{"compound": "MgHf4Se8", "space_group": "R-3m", "method": "r²SCAN", "spin polarization of the current (negative for minority spin) [%]": 0.0, "smallest unscreened plasma frequency for any polarisation direction [eV]": 1.66, "intraband plasma frequency maximised over crystal directions [eV]": 3.58, "product of bulk resistivity and electron mean free path [10⁻¹⁶ Ω m²]": 27.2, "resistivity times electron mean free path along the axis where the product is smallest [10⁻¹⁶ Ω m²]": 20.2, "ρ × λ (worst-case axis) [10⁻¹⁶ Ω m²]": 88.9}
{"compound": "Ca3Sn2Se5", "space_group": "R-3m", "method": "DD-r2SCANH with spin-orbit coupling", "theoretical band-gap energy [eV]": 1.20}
{"compound": "CeIrN", "space_group": "P42/mmc", "method": "r²SCAN", "calculated density [g/cm^3]": 11.10, "cohesive energy E_c [eV/atom]": 6.26, "N(E_F) [per eV per atom]": 1.035}
{"compound": "NOP", "space_group": "Cc", "method": "HSE06", "magnetic moment [μ_B/atom]": 0.00}
{"compound": "Na2P2Si", "space_group": "Ibam", "method": "r2SCAN+rVV10", "average volume per atom [Å³/atom]": 21.4}
{"compound": "InSnTeI", "space_group": "Pm", "method": "r2SCAN+rVV10", "calculated density [g/cm^3]": 5.95, "energy above the convex hull of competing phases [meV atom⁻¹]": 82, "cohesive energy E_c [eV/atom]": 2.85}
{"compound": "HMoNbO6", "space_group": "P21", "method": "r²SCAN", "average volume per atom [Å³/atom]": 12.3}
{"compound": "KLaSe2", "space_group": "R-3m", "method": "r2SCAN+rVV10", "average volume per atom [Å³/atom]": 31.8}
{"compound": "LaSc5Zn6", "space_group": "P4/mmm", "method": "r²SCAN", "frequency of the highest optical mode at q = 0 neglecting LO–TO splitting [cm⁻¹]": 222, "lowest optical phonon frequency [cm⁻¹]": 51, "vibrational frequency of lanthanum moving in phase with its own copies [cm⁻¹]": 79}
{"compound": "ScIr2Zn", "space_group": "Fm-3m", "method": "r²SCAN", "calculated density [g/cm^3]": 13.67, "energy above the convex hull of competing phases [meV atom⁻¹]": 53, "cohesive energy E_c [eV/atom]": 5.60, "N(E_F) [per eV per atom]": 0.46}
{"compound": "chalcopyrite CuGaS2", "method": "r²SCAN", "calculated density [g/cm^3]": 4.41, "energy above the convex hull of competing phases [meV atom⁻¹]": -68, "cohesive energy E_c [eV/atom]": 3.87, "observed": "density = 4.36 g/cm³ (gallite)"}
{"compound": "Ag2Th", "space_group": "P6/mmm", "method": "r²SCAN", "magnetic moment [μ_B/atom]": 0.00}
{"compound": "Ba3BiBr3", "space_group": "Pm-3m", "method": "r2SCAN+rVV10", "calculated density [g/cm^3]": 4.58, "energy above the convex hull of competing phases [meV atom⁻¹]": 89, "cohesive energy E_c [eV/atom]": 3.96}
{"compound": "Cs2F6Se", "space_group": "P-3m1", "method": "r2SCAN+rVV10", "formation energy from the elements [eV/atom]": -2.46}
{"compound": "La2MgNi2", "space_group": "P4/mbm", "method": "r2SCAN, at 300 K with vibrations", "equilibrium volume at 300 K (r2SCAN + phonons) [Å³/atom]": 23.00}
{"compound": "AuCuPt2", "space_group": "R-3m", "method": "GGA-PBEsol", "ρ(300 K) for 8 nm × 8 nm wire [micro-ohm cm]": 9.3}
{"compound": "Li2NaNbSe4", "space_group": "P-1", "method": "r2SCAN+rVV10", "magnetic moment [μ_B/atom]": 0.00}
{"compound": "CuGaS4Zn2", "space_group": "I-42m", "method": "r²SCAN", "low-frequency dielectric constant": 9.0}
{"compound": "BaBr3FSn", "space_group": "P21/m", "method": "r2SCAN+rVV10", "calculated density [g/cm^3]": 4.52, "cohesive energy E_c [eV/atom]": 3.92}
{"compound": "O7SeTe2", "space_group": "Pmn21", "method": "G0W0@r2SCAN (with r2SCAN's spin-orbit coupling added)", "theoretical spin-orbit-corrected G0W0 minimum direct gap [eV]": 5.30, "theoretical G₀W₀+SOC gap difference E_g(direct) − E_g(fundamental) [eV]": 0.12}
{"compound": "Br6CaHf", "space_group": "P-31m", "method": "r2SCAN+D3", "calculated density [g/cm^3]": 4.20, "energy above the convex hull of competing phases [meV atom⁻¹]": 39}
{"compound": "GaInO3 II", "method": "r2SCAN with independent particles and HSE06's gap, at 589 nm", "birefringence Δn at 589 nm for a photon energy below the direct gap": 0.013, "refractive index at 589 nm (for photon energies below the direct gap)": 1.98}
{"compound": "B4HfNb", "space_group": "P6/mmm", "method": "r²SCAN", "calculated density [g/cm^3]": 9.13, "energy above the convex hull of competing phases [meV atom⁻¹]": -2, "cohesive energy E_c [eV/atom]": 7.17, "N(E_F) [per eV per atom]": 0.22}
{"compound": "Cs2UO2Br4", "space_group": "C2/m", "method": "r²SCAN", "formation energy from the elements [eV/atom]": -2.29}